Simulation summary

Formula & Space group & Case & Method & Remark & Result \\
\hline
Y2MnPt3Al4 intermetallic & P-4m2 & neutral aluminum vacancy (V_Al) (site 2 of 3), supercell of 30 atoms & GGA-PBEsol & doubtful: it relaxed to a cell whose proportions differ from the given one's by over 8% & density of states within about 0.4 eV of the Fermi level 0.623 states/eV per atom; spin polarisation near the Fermi level -12.87 %; net spin moment of the cell 7.865 μB; largest spin moment on one atom 2.890 μB \\
Ca2FeIrO6 & C2/m & - & HSE & not the ground state & density of states within about 0.4 eV of the Fermi level 0.045 states/eV per atom; spin polarisation near the Fermi level -42.01 %; largest spin moment on one atom 4.113 μB \\
ScTi3 & Pmmn & neutral Ti vacancy (site 1 of 2), 32-atom cell, Ti-rich & r²SCAN & - & defect formation energy 2.4 eV \\
Au2AgZn intermetallic & P4/mmm & (110)-oriented surface, 8.3 Å thin film & HSE12s & doubtful: it includes the strain energy of another functional's geometry & surface energy 0.9 J/m² \\
Mg2MnPd3 intermetallic & P-3m1 & neutral magnesium antisite on the manganese site (Mg_Mn), supercell of 36 atoms & GGA-PBEsol & not the ground state & mean outward shift of the defect site's first shell of neighbours 0.029 Å; largest shift of a host atom 0.039 Å \\
AgNiPd3Sn intermetallic & R3m & - & PET-OMat-S (machine-learned potential) & - & highest zone-centre vibration of the computed cell 311.7 cm⁻¹ \\
iron indium silicide (Fe3In2Si3) & P-1 & - & HSE & - & calculated band gap 0.8 eV \\
MnPdNiGa intermetallic & I-4m2 & - & r²SCAN+rVV10 & - & volume 13 Å³ per atom \\
hafnium palladium bismuth antimonide (Hf3Pd3Bi2Sb) & P-6 & - & GGA-PBEsol & - & density of states within about 0.4 eV of the Fermi level 0.613 states/eV per atom \\
As1 Be4 N6 Sb1 & Cm & - & GLLB-SC & - & mean electron mass 0.42 electron masses \\
La3LuAl4O12 & Im-3m & - & MACE-MPA-0 (machine-learned potential) & - & energy of formation -3.4 eV per atom \\
ZrRuIn intermetallic & - & (010) thin film, t_film ≈ 12 Å, surface ∥ parent {001}_tet, Zn replacing the outermost In & HSE12s & - & calculated band gap 0.0 eV \\
Pd3Ag5 & Cmmm & Au substituting for Ag (site 2 of 3), 1 in 20 & HSE & - & density of states within about 0.4 eV of the Fermi level 0.240 states/eV per atom \\
AgCu8 intermetallic & R-3 & (10-11)-oriented surface, 3.8 Å thin film & HSE & doubtful: it includes the strain energy of another functional's geometry & surface energy 1.5 J/m² \\
TaRh4Al5 & P4/mmm & (110) surface, 6.2 Å film & r²SCAN+SOC & - & work function 4.7 eV \\
V3Mo5 intermetallic & P4/mmm & titanium at the vanadium position (Ti_V) (site 2 of 2), Ti doping level: 8.33% & r²SCAN & - & density of states within about 0.4 eV of the Fermi level 0.641 states/eV per atom \\
Rh2Co5 intermetallic & R-3m & - & r²SCAN & - & density of states within about 0.4 eV of the Fermi level 0.933 states/eV per atom; spin polarisation near the Fermi level -64.61 %; largest spin moment on one atom 2.062 μB \\
A15 Cr3Rh & - & - & GGA-PBEsol & - & density of states within about 0.4 eV of the Fermi level 1.420 states/eV per atom \\
C2 Ca2 Co1 N2 & C2/c & copper at the cobalt position (Cu_Co), 1 out of 4 & HSE & - & density of states within about 0.4 eV of the Fermi level 0.114 states/eV per atom \\
hafnium titanium germanide (Hf5Ti5Ge6) & Amm2 & neutral germanium vacancy (V_Ge) (site 3 of 4), supercell of 32 atoms & GGA-PBEsol & - & density of states within about 0.4 eV of the Fermi level 0.727 states/eV per atom \\
As1 La8 S3 Se4 & R-3m & yttrium at the lanthanum position (Y_La) (next to 3 S and 3 Se), 1 out of 16 & PET-OMAD-S (machine-learned potential) & - & substitution energy 0.1 eV \\
P1 Se1 Y1 Zr1 & R3m & neutral selenium self-interstitial (Se_i), supercell of 28 atoms & r²SCAN & - & density of states within about 0.4 eV of the Fermi level 0.336 states/eV per atom \\
TaSn2 & I4/mcm & Al substituting for Sn, 1 in 16 & HSE12 & - & density of states within about 0.4 eV of the Fermi level 0.356 states/eV per atom \\
Ca9In4 & I4/m & - & GGA-PBEsol & - & lowest optical phonon at the zone centre (negative if imaginary) 49.74 cm⁻¹ \\